Simulation summary

Ba₃Sb₂P₄ (P2₁) by r²SCAN => calculated direct band gap 0.76 eV
Y₂Fe₃CoGe₄ (P-4m2) by r²SCAN => maximum on-site magnetic moment 2.82 μB, magnetization 0.68 T, magnitude of the spin polarization at the Fermi level 14 %, magnetic energy difference ΔE = E_other − EFM (lowest-energy other order) 17 meV per magnetic atom
LaAu₂InO₄ (P-1) by r²SCAN => E_f -1.75 eV per atom
SrSiAs₂ (I-42d) by diffusion Monte Carlo on cohesion (with LDA's fixed nodes) => E_coh (DMC) 3.74 eV per atom
Ga2RuO5 (P2/m) by r²SCAN => E_f -1.71 eV per atom
ZnHf₂O₅ (Cmc2₁) by r²SCAN => mean atomic volume 11.1 Å^3/atom
AuRhGe2S6 (C2/c) by r²SCAN+rVV10 => calculated density 5.01 g/cm³, energy above the convex hull of competing phases 62 meV per atom, E_coh per atom 3.99 eV per atom
Te₂SO₃ (P2₁) by r²SCAN+rVV10 => energy above the convex hull of competing phases 48 meV per atom, N(EF) 0.09 per eV per atom
LaMoN₃ (Cm), (11-2) surface plane by r²SCAN (remark: may be polar) => surface energy γ 1.22 J/m²
corundum-type In₂O₃ by r²SCAN => calculated density 7.23 g/cm³, E_coh per atom 4.49 eV per atom [experiment: density 7.3115 g/cm³ (α, corundum); In2O3 (cubic, Ia-3): cohesive energy 4.4626 eV per atom (0 K)]
skutterudite BaFe₄Sb₁₂ by r²SCAN => E_f -0.12 eV per atom
MnMoO₄ (Pnma) by HSE06 => calculated bandgap 3.45 eV
RuSnSi₂As₅ (Pca2₁) by r²SCAN+rVV10 => calculated density 5.86 g/cm³, energy above the convex hull of competing phases 123 meV per atom, E_coh per atom 4.01 eV per atom, N(EF) 0.22 per eV per atom
LiScZrON2 (Imm2) by r²SCAN+rVV10 => calculated density 4.62 g/cm³, E_coh per atom 6.34 eV per atom
CuAl₂Sn₂P₅ (P-4) by r²SCAN+rVV10 => mean atomic volume 21.5 Å^3/atom
MgBe2As2 (P-3m1) by diffusion Monte Carlo on cohesion (with LDA's fixed nodes, against r²SCAN) => DMC correction to E_coh -0.21 eV per atom
K₅AgS₂ (I4/mcm), (001) surface plane by r²SCAN => E_vac − E_VBM 3.84 eV
α-LiAlH₄ (P2₁/c) by HSE06 => calculated bandgap 5.73 eV
MnCoGe₂ (P2₁/m) by r²SCAN => calculated density 7.40 g/cm³, energy above the convex hull of competing phases 100 meV per atom, E_coh per atom 4.01 eV per atom, N(EF) 0.48 per eV per atom
CrWF₇ (C2/c) by r²SCAN+U+rVV10 => total magnetic moment per atom 0.00 μB/atom
HfAl₄GeSb (Pmm2) by r²SCAN => calculated density 5.37 g/cm³, energy above the convex hull of competing phases 147 meV per atom, E_coh per atom 4.06 eV per atom, N(EF) 0.25 per eV per atom
Bi3O4 (I4/mmm) by r²SCAN+rVV10 => calculated density 9.43 g/cm³, energy above the convex hull of competing phases 177 meV per atom, E_coh per atom 3.82 eV per atom, N(EF) 0.28 per eV per atom
CeCoInCl₆ (Pnn2) by r²SCAN+U => calculated density 3.41 g/cm³
ZnAl₂SnAs₄ (I-42m) by r²SCAN => total magnetic moment per atom 0.00 μB/atom